Relaxed structures from a DFT study of one impact of a neutral 50 eV Ar atom on bare Ru(0001); incident along the normal, aimed at a point 0.1 Å from the highest Ru atom, on a line that passes 0.10 Å from Ru at the top and 1.48 Å from Ru 2.0 Å below the top

They can include metastable forms, forms that only their symmetry keeps from distorting, and reference structures, such as a clean host or a free molecule. Many lattices were held, and may come from another functional. Learned potentials proposed many of the starting structures, and made any amorphous part.

A slab after an impact (139 Ru atoms), relaxed in r2SCAN with the first 28 atoms held:
139
Lattice="9.3427 -10.788 0 14.014 2.697 0 0 0 22.4" pbc="T T F"
Ru 10.121 -9.439 2
Ru 14.793 -9.439 2
Ru 7.786 -8.091 2
Ru 12.457 -8.091 2
Ru 17.128 -8.091 2
Ru 21.8 -8.091 2
Ru 10.121 -6.742 2
Ru 14.793 -6.742 2
Ru 19.464 -6.742 2
Ru 7.786 -5.394 2
Ru 12.457 -5.394 2
Ru 17.128 -5.394 2
Ru 5.45 -4.045 2
Ru 10.121 -4.045 2
Ru 14.793 -4.045 2
Ru 19.464 -4.045 2
Ru 3.114 -2.697 2
Ru 7.786 -2.697 2
Ru 12.457 -2.697 2
Ru 17.128 -2.697 2
Ru 5.45 -1.348 2
Ru 10.121 -1.348 2
Ru 14.793 -1.348 2
Ru 3.114 0 2
Ru 7.786 0 2
Ru 12.457 0 2
Ru 10.121 1.349 2
Ru 14.793 1.349 2
Ru 13.235 -9.438 4.045
Ru 10.901 -8.09 4.044
Ru 15.57 -8.09 4.045
Ru 20.242 -8.092 4.045
Ru 8.563 -6.743 4.045
Ru 13.236 -6.745 4.047
Ru 17.907 -6.744 4.045
Ru 6.23 -5.393 4.045
Ru 10.898 -5.393 4.045
Ru 15.573 -5.392 4.045
Ru 20.243 -5.394 4.044
Ru 3.893 -4.047 4.044
Ru 13.235 -4.045 4.044
Ru 17.905 -4.045 4.047
Ru 6.229 -2.696 4.045
Ru 10.9 -2.698 4.045
Ru 15.573 -2.698 4.045
Ru 8.565 -1.351 4.045
Ru 1.557 0 4.045
Ru 6.229 -0.001 4.044
Ru 10.899 0 4.045
Ru 15.571 0 4.045
Ru 8.566 1.35 4.047
Ru 13.235 1.349 4.045
Ru 8.563 -9.44 4.062
Ru 8.564 -4.046 4.052
Ru 3.893 -1.347 4.062
Ru 13.237 -1.349 4.062
Ru 10.127 -9.44 6.193
Ru 14.792 -9.439 6.193
Ru 7.784 -8.089 6.201
Ru 12.456 -8.09 6.203
Ru 17.125 -8.088 6.197
Ru 21.803 -8.099 6.195
Ru 10.122 -6.743 6.194
Ru 14.797 -6.741 6.196
Ru 19.464 -6.743 6.193
Ru 7.786 -5.395 6.201
Ru 12.453 -5.391 6.197
Ru 17.127 -5.398 6.197
Ru 5.449 -4.045 6.194
Ru 10.122 -4.045 6.201
Ru 14.793 -4.045 6.194
Ru 19.468 -4.043 6.197
Ru 3.111 -2.702 6.194
Ru 7.785 -2.696 6.201
Ru 12.456 -2.699 6.201
Ru 17.13 -2.696 6.203
Ru 5.452 -1.348 6.201
Ru 10.122 -1.348 6.194
Ru 14.797 -1.342 6.193
Ru 3.107 0 6.193
Ru 7.785 -0.005 6.197
Ru 12.455 0.005 6.195
Ru 10.121 1.347 6.202
Ru 14.793 1.348 6.2
Ru 8.568 -9.445 8.34
Ru 13.241 -9.432 8.35
Ru 20.232 -8.09 8.35
Ru 13.239 -6.732 8.344
Ru 20.246 -5.393 8.349
Ru 3.894 -4.052 8.35
Ru 17.915 -4.054 8.344
Ru 13.233 -4.043 8.348
Ru 3.887 -1.348 8.341
Ru 13.239 -1.344 8.341
Ru 1.532 -0.039 8.346
Ru 6.228 -0.003 8.348
Ru 10.893 0.002 8.35
Ru 15.55 0.041 8.345
Ru 8.554 1.347 8.344
Ru 13.282 1.346 8.344
Ru 10.905 -8.087 8.35
Ru 15.569 -8.093 8.354
Ru 8.56 -6.745 8.353
Ru 17.91 -6.744 8.354
Ru 6.229 -5.393 8.354
Ru 10.899 -5.394 8.354
Ru 15.571 -5.391 8.355
Ru 8.564 -4.045 8.357
Ru 6.228 -2.692 8.354
Ru 10.905 -2.699 8.354
Ru 15.575 -2.706 8.35
Ru 8.565 -1.349 8.354
Ru 10.143 -9.424 10.368
Ru 14.765 -9.448 10.392
Ru 7.785 -8.088 10.406
Ru 12.467 -8.073 10.393
Ru 17.142 -8.083 10.397
Ru 21.774 -8.108 10.363
Ru 10.114 -6.775 10.392
Ru 14.794 -6.76 10.397
Ru 19.486 -6.761 10.392
Ru 7.795 -5.413 10.401
Ru 12.446 -5.387 10.399
Ru 17.113 -5.384 10.398
Ru 5.427 -4.022 10.392
Ru 10.135 -4.028 10.401
Ru 14.801 -4.017 10.392
Ru 19.476 -4.042 10.398
Ru 3.117 -2.724 10.367
Ru 7.764 -2.695 10.401
Ru 12.454 -2.698 10.406
Ru 17.137 -2.715 10.393
Ru 5.454 -1.35 10.406
Ru 14.821 -1.361 10.364
Ru 10.154 -1.341 10.392
Ru 3.111 0.03 10.364
Ru 7.782 -0.011 10.399
Ru 12.431 0.01 10.367
Ru 10.103 1.348 10.393
